Calculated properties

Formula; Symmetry; Case; Theory; Remark; Result
N(CH3)2 adsorbed on Al/Cu-terminated η2-CuAl(001) (axes b < c < a); -; -; optB88-vdW//rev-vdW-DF2; the same calculation in rev-vdW-DF2 missed its lab check; formation energy relative to CH4(g), NH3(g) and H2(g) 0.58 eV
C; Fd-3m; defect pair of a substitutional Ge atom and a substitutional Al atom, most stable geometry for each charge state; DFT-r2SCAN; the pair may not be bound; "lowest principal value of the force dipole tensor at defect charge q = -1, Fermi level at the top of the valence band (positive when it dilates the crystal) 51.4 eV; elastic dipole P_mid (intermediate eigenvalue, positive for outward expansion of the crystal), charge -1, EF = VBM 63.7 eV; P1 in the -1 charge state for EF = Ev (elastic dipole principal values ordered P1 ≥ P2 ≥ P3, positive for dilatation of the crystal) 63.7 eV"
Si(100)-(2×1) with one OH and one H coadsorbed on each dimer in a non-alternating arrangement along the row; -; "C atom (in C4H12NSi; bonded to 3 H and C; one of 2 alike) of the adsorbed product of the step O-H* + SiH2(NEt2)2 → O-SiH2(NEt2)* + HNEt2, θ = 0.85 nm⁻²"; r2SCAN on r2SCAN+rVV10 geometries; "the surface is metastable, as it has a lower form; the product may have lower forms"; "ground-state Bader charge of C 0.00 e; net Bader charge of the core-ionized carbon atom, core-hole charge included -1.12 e; increase in the adsorbate's Bader electron population with the core hole (an overestimate of the charge transfer) 0.07; range of initial-state C 1s core-level shifts among like atoms (max − min) 0.14 eV"
a 6-atom Sb cluster on hydroxylated α-Al2O3(0001), with 15.3 bridging OH per nm²; -; lowest form found, unreacted with the surface; HSE06+D3(BJ)//r2SCAN+rVV10; the same calculation in r2SCAN+rVV10 missed its lab check; "Eb = [n E_adatom/slab − E_cluster/slab − (n − 1) E_slab]/n 1.89 eV; mean adsorption energy per atom relative to free atoms (positive = exothermic) 2.49 eV; E_4 + E_2 − EN (adsorbed clusters, N the total number of atoms) 1.22 eV"
Ru diffusion in bulk Cu; -; -; rev-vdW-DF2; the same calculation in r2SCAN missed its lab check; "substitutional ruthenium energy relative to the most stable ruthenium state there 0.00 eV; energy of the Ru_Cu–V_Cu pair relative to the most stable Ru state there 1.09 eV"
(CH3)2NNH2* → CH3N(CH2)NH2* + H* on Rh(111) precovered with 3.0 PF3/nm²; -; periodic surface cell of 1.01 square nanometres; harmonic transition-state theory on r2SCAN+rVV10//rev-vdW-DF2; "the same calculation in rev-vdW-DF2 missed its lab check on clean surfaces' barriers; the barrier may be too high, as the path starts above the reactants' lowest state; the layer rearranges into a higher form than its reference, and a lower one may exist; the slab's lower magnetic state isn't used; may be too fast, as any rise to the separated fragments isn't counted"; "log10 of the forward rate constant in s⁻¹ at 200 °C 2.7; log10 of the forward rate constant in s⁻¹ at 300 °C 4.6; log10 of the forward rate constant in s⁻¹ at 400 °C 6.0"
wurtzite GaN; P63mc; Pt substitutional on Ga, charge -1, spin 1, about C3v symmetry, nucleus: N with 3 Ga at 1.90 to 1.91 Å and 1 Pt at 2.18 Å, 2.18 Å from the atom with the most spin, mean of 3 alike; DFT-HSE06; -; "principal component of A(¹⁴N) with the smallest absolute value 11.5 MHz; principal component of A(¹⁴N) with the second-largest magnitude 12.6 MHz; ¹⁴N hyperfine A-tensor eigenvalue with the largest absolute value 24.5 MHz; core polarisation term of the ¹⁴N isotropic HFCC -4.49 MHz"
BN; F-43m; Fe on B's site, charge 0, spin 5/2, about Td symmetry, nucleus: B with 4 N at 1.55 to 1.57 Å, 4.44 Å from the atom with the most spin, mean of 12 alike; DFT-HSE06; in a test radical the isotropic part was over 25% off the all-electron value; "principal ¹¹B hyperfine coupling constant of smallest magnitude -0.33 MHz; middle ¹¹B hyperfine tensor eigenvalue (ordered by magnitude) -0.37 MHz; ¹¹B hyperfine tensor eigenvalue of largest magnitude 0.51 MHz; part of the ¹¹B hyperfine constant a_iso due to core-electron spin polarization 0.01 MHz"
H2O* → OH* + H* on Ru(0001) precovered with 1.3 dmbd nm⁻²; -; 1.59 nm² cell, dmbd: 2,3-dimethylbutadiene; harmonic transition-state theory on optB88-vdW//rev-vdW-DF2; the same calculation in rev-vdW-DF2 missed its lab check on clean surfaces' barriers; "log10 of the forward rate constant in s⁻¹ at 200 °C 6.2; log10 of the forward rate constant in s⁻¹ at 300 °C 7.3; log10 of the forward rate constant in s⁻¹ at 400 °C 8.1; 300 °C reverse rate constant per site at unit coverages, log10(k/s⁻¹) 4.0"
bare β-Ga2O3(010); -; ordered monolayer of the alcohol C18H38O (R-OH → RO* + H*, R = octadecyl, H* on a surface anion), 4.37 × 10¹⁴ molecules/cm², 3 per cell; rev-vdW-DF2; -; "number of gauche defects in the chains 0 per cell; mean number of surface anchoring bonds 1.33 per molecule; avg. bond length, adsorbate O to substrate Ga 1.92 angstrom"
reaction Ir(acac)(CO)2* + H* → Ir(CO)2* + Hacac* on Ir(100); -; Hacac: acetylacetone (enol), acac: acetylacetonate; optB88-vdW//rev-vdW-DF2; "the same calculation in rev-vdW-DF2 missed its lab check; the saddle is only one stage's, and another may be higher; DFT didn't follow the whole path"; ETS − EIS, with the reactants adsorbed separately as the initial state 0.93 eV
Al7BN8; Cm; K in an interstitial position, chemically ordered alloy; DD-RSH-CAM; "the guest may have taken a host atom's site; this charge state isn't settled"; "d_min(K–N), q = -1 2.39 angstrom; d_min(K–N), q = -3 2.37 angstrom"
a-InZnO (In:Zn = 2:1); -; "In atom (bonded to 5 O; to 6 O without the defect; 3.03 Å from the defect) at an O vacancy holding two H (charge 0; as two H on metals; the missing O was bonded to 4 In; nearest metals In at 1.7 Å, In at 2.4 Å, In at 2.4 Å, In at 2.8 Å and Zn at 3.7 Å)"; HSE06 on r2SCAN geometries; "such values missed their lab check, which had only other elements; a learned potential made the glass; includes a lasting rearrangement of the glass; the sign means little, as η is near 1"; ¹¹⁵In nuclear quadrupole coupling constant (C_Q) -190 MHz
Zn atom dissolved interstitially in amorphous Ti38B25N37; -; relaxed from the largest voids, site-averaged; PBEsol on r2SCAN geometries; "not checked against measurements; a learned potential made the glass"; solution energy with bulk zinc as the reference state 0.99 eV
orthorhombic (Pca2_1) HfO2(001) ferroelectric capacitor with W(110) electrodes at zero bias; -; 8 cation planes thick, bcc W strained to fit the film, abrupt single-domain model, polarization counted from cubic fluorite, with 1 O removed for each outermost cation at its top interface, polarized toward the top interface, planes counted from the interface that the polarization points away from; r2SCAN+rVV10; not checked against measurements; "mean Bader charge per cation in cation plane 1 2.42 e; mean Bader charge per cation in cation plane 2 2.66 e; mean Bader charge per cation in cation plane 3 2.66 e; mean Bader charge per cation in cation plane 4 2.66 e; mean Bader charge per cation in cation plane 5 2.66 e; mean Bader charge per cation in cation plane 6 2.65 e"
In_Se in free-standing monolayer 1T-PtSe2; -; -; rev-vdW-DF2; -; charge state with the lowest formation energy at midgap EF 0.00 e